Formula; Symmetry; System; Theory; Remark; Result
Ag3GaIn2Se6; C2; -; PET-OMat-S (machine-learned potential); -; "shear modulus (Hill average) 15.11 GPa; Young's modulus (Hill average) 40.84 GPa; Poisson's ratio (Hill average) 0.351"
In6Al7; R-3m; Hg substituting for In (16-fold site), 1 in 24; PBEsol; doubtful; substitution energy 0.14 eV
Al6Co5Pt; Cmmm; -; LDA; -; net moment 0.07 μB per atom
Heusler AlCo2Ti; Fm-3m; Rh_Co center, site fraction 1/16; r2SCAN; -; substitution energy -0.95 eV
Bi2La4Sb2Sc3Zr; C2; -; HSE06; doubtful: the cell and its end members may not have kept one structure; energy of mixing from La2Sc2BiSb and La2Zr2BiSb in the I4mm structure 6.480 meV/atom
Mn3Pd12Sb; P4/mmm; neutral Sb-on-Mn antisite (site 2 of 2), 32-atom cell, from the pure elements; r2SCAN; -; defect formation energy -0.14 eV
Zr3Au3Cu2; P-62m; -; SevenNet-l3i5 (machine-learned potential); doubtful: it relaxed to a cell whose proportions differ from the given one's by over 8%; volume 18.4 Å³ per atom
BiIn2Sb3Te9; P1; neutral F_i center, supercell size: 30 atoms, reference: pure elements; r²SCAN+D3(BJ); -; defect formation energy -2.34 eV
CoMgRuV; F-43m; neutral Ru_Mg center, 32 atoms per supercell; BLYP; -; "density of states within about 0.4 eV of the Fermi level 0.716 states/eV per atom; spin polarisation near the Fermi level 11.51 %; net spin moment of the cell 3.83 μB; largest spin moment on one atom 0.750 μB"
ScCoCuSn; F-43m; neutral Sc vacancy, 32-atom cell; r2SCAN; -; "mean outward shift of the defect site's first shell of neighbours -0.565 Å; largest shift of a host atom 1.131 Å"
Al5Ba4GaSr; P-6m2; neutral V_Al center (3-fold site), 33 atoms per supercell; WC; -; density of states within about 0.4 eV of the Fermi level 0.663 states/eV per atom
GaI2; C2; neutral V_Ga center (4-fold site), 48 atoms per supercell; HSE06; -; "calculated widest gap near the Fermi level 1.061 eV; calculated gap between filled and empty levels 1.061 eV; net spin moment of the cell 1 μB; largest spin moment on one atom 0.314 μB"
InAl2N3; Imm2; neutral H interstitial, 54-atom cell, from the pure elements; vdW-DF2; doubtful: it includes the strain energy of another functional's geometry; defect formation energy 2.27 eV
BaCu2Ir8Sb6Sr3; Fmm2; -; PET-OMat-S (machine-learned potential); -; "transverse speed of sound in a polycrystal 1.873 km/s; elastic Debye temperature 225.0 K"
Fe5O8; -; (110) film, around 10 Å in thickness; PBEsol; -; "density of states within about 0.2 eV of the Fermi level 0.632 states/eV per atom; spin polarisation near the Fermi level -85.78 %; largest spin moment on one atom 3.558 μB"
double perovskite CaF6He2Zr; -; (110) surface plane, d_slab = 9.0 Å; HSE12; -; electron affinity 2.48 eV
B2TiZr3; Cm; -; optB88-vdW; -; energy of formation -0.46 eV per atom
AlCo4Ti3; P4/mmm; Zn_Al center, site fraction 1/4; r2SCAN; -; "density of states within about 0.4 eV of the Fermi level 0.396 states/eV per atom; spin polarisation near the Fermi level 79.38 %; net spin moment of the cell 10.83 μB; largest spin moment on one atom 1.173 μB"
Mg3S4Se2Zn3; Cm; neutral Mg_Se center (next to 1 Mg and 3 Zn), supercell size: 36 atoms, reference: pure elements; r²SCAN+rVV10; -; defect formation energy 4.63 eV
Al5AuIrLa; Imm2; (100) surface plane, d_slab = 10.3 Å; r2SCAN; -; work function 4.33 eV
CuMgNiSc; F-43m; (110) surface plane, d_slab = 4.4 Å; PBEsol; -; surface energy 1.31 J/m²
Rh4Cu5; I4/mmm; neutral Cu-on-Rh antisite, 27-atom cell; r²SCAN+rVV10+SOC; -; density of states within about 0.4 eV of the Fermi level 0.992 states/eV per atom
Al6As2NP3; Pm; -; PET-MAD-S 1.6 (machine-learned potential); -; "transverse speed of sound in a polycrystal 3.965 km/s; elastic Debye temperature 489.8 K"
LiLuS2; R-3m; -; r2SCAN; -; bulk modulus 54 GPa
La2Ir2ZnPd; C2/m; -; BEEF-vdW; -; "density of states within about 0.4 eV of the Fermi level 0.530 states/eV per atom; energy of mixing from LaIrPd and LaIrZn in the Imma structure -61.38 meV/atom"
Sb4Se3Te3; -; sheet; PBEsol; doubtful; electron affinity 4.59 eV
BiScSe3; R3m; -; rVV10; -; "elastic constant C13 19.96 GPa; elastic constant C33 52.20 GPa; elastic constant C44 16.01 GPa; Poisson's ratio (Hill average) 0.267"
Ca6GaZn5; Cmmm; (010) surface plane, d_slab = 22.9 Å; PBEsol; -; work function 3.10 eV
Al2Ga2Mn3; -; (100) film, slab thickness of about 8 Å, indexed in the ordered cell, Al atoms nearest the surface replaced with Tl; r2SCAN; -; net moment 1.41 μB per atom
TaTi2C2Si; P-3m1; neutral C interstitial, 48-atom cell, from the pure elements; r2SCAN; -; defect formation energy 0.55 eV
Ge4MnNi4Si2; I-42m; -; MACE-MPA-0 (machine-learned potential); -; volume 14.7 Å³ per atom
Ag6Au5Cu; Immm; neutral V_Au center (site 2 of 3), 36 atoms per supercell; r2SCAN; -; density of states within about 0.4 eV of the Fermi level 0.260 states/eV per atom